First-principles data

When the etch step (*Si)GeCl3 + HCl(g) → *SiH + GeCl4(g) (HCl breaking the last Ge-Si back bond; once the site has reacted with 2 Cl2; Ge in place of the reacting Si atom) on (2×1) Si(100) with Cl on every dimer atom, one each (1.18 nm² supercell) is calculated with r2SCAN+rVV10 (remark: includes the strain of a crowded layer), the zero-point correction to the activation barrier (from an intermediate) is -0.02 eV, the difference in zero-point vibrational energy between the transition state and the separated reactants is -0.02 eV, the ZPVE correction to the adsorption energy before reaction is 0.03 eV and the ZPVE correction to ΔE_rxn (separated products relative to separated reactants) is 0.06 eV.